Calculated properties

## hydroxylated monoclinic ZrO2(-111), with 4.5 bridging OH per nm², surface Zr atom (bonded to 6 O, and to Cl of the adsorbate; 1.5 Å below the adsorbate-free surface's top heavy atom) beside reacted SiH2Cl2 (split into SiH2 (on O) and 2 × Cl (on Zr)), coverage 0.75 per nm²
r²SCAN ΔSCF on r²SCAN+rVV10 geometries results
remark: its lab check passed, but had no case like this; its calibration, in a metal, may not carry over; other products may be lower; less sure for a transition metal in a compound
Zr 3d5/2 core ionization energy (relative to the vacuum level of the surface with no adsorbate, calibrated using one experimental peak): 185.89 eV

## gas-phase dissociative electron attachment e⁻ + tBuOH → CH3C(CH2)(CH3)OH + H⁻, parent molecule: tert-butanol
PBE0-D3(BJ)//ωB97X-D3(BJ) results
remark: not checked against measurements
0 K thermochemical threshold energy: 3.61 eV

## amorphous In-Ga-Zn oxide (In:Ga:Zn = 2:2:1), In atom (with a share of the trapped electrons; neighbours O at 2.08, 2.28, 2.32 and 2.46 Å; nearest metal Zn at 2.61 Å; 3.8 Å from the defect) at interstitial H (charge -1; as a hydroxyl; nearest metals Zn at 2.4 Å, In at 2.7 Å, In at 2.8 Å, Ga at 2.9 Å and In at 3.1 Å)
HSE06 on r²SCAN geometries results
remark: such values missed their lab check, which had only other elements; a learned potential made the glass; metals trap two of the electrons, and in HSE06 such forms are almost never as stable as charge +1
C_Q(¹¹⁵In): -355 MHz
asymmetry parameter η of the electric field gradient tensor: 0.51

## 4H-SiC (space group P63mc), P_C–H_i pair, 4H, q = 0, Cs symmetry
PBEsol at r²SCAN's lattice results
d_min(H–Si) at the defect: 1.565 Å

## SiO2 (amorphous, surface OH: 4.1 nm⁻²), band of the bend of OH bonded to Si (mixed with the Si-O stretch of OH bonded to Si; motion of the slab's own bonds; the higher in wavenumber of 2 such; one mode per cell) at the reacting site before the step O-H* + SiPh(OMe)3 → O-SiPh(OMe)2* + MeOH, in-plane cell area of 1.5 nm²
r²SCAN+rVV10 results
remark: one small patch, and a learned potential made the glass; less sure, as it couples to atoms that were held
participation of the named motion in the band: 61 %

## gas-phase dissociative electron attachment e⁻ + BBr3(OMe2) → BBr3⁻ + Me2O
r²SCAN-D4//ωB97X-D3(BJ) results
remark: not checked against measurements
0 K thermochemical threshold energy: -0.55 eV

## gaseous W(CO)5(PH3)⁻, doublet, anion of: pentacarbonyl(phosphine)tungsten
ωB97X-D3(BJ) results
remark: the ion is at best metastable
largest angle subtended at W by C and P: 180 degrees

## bare amorphous InGaZnO4, F atom (in a molecule with no bond to the surface; bonded to H; donating an H bond to O) of intact adsorbed HF, coverage 0.86 per nm²
HSE06 ΔSCF on r²SCAN+rVV10 geometries results
remark: its lab check passed, but had no case like this; one small patch, and a learned potential made the glass; at best metastable, as a reacted form is lower
F 1s core ionization energy (relative to the vacuum level of the surface with no adsorbate, calibrated using one experimental peak): 690.72 eV